DFT results

According to LDA, a Fe atom occupying a Mn lattice site in V₂Mn (P-3m1) (1 of 9 replaced) has a DOS near EF (about ±0.4 eV) of 0.858 states/eV per atom.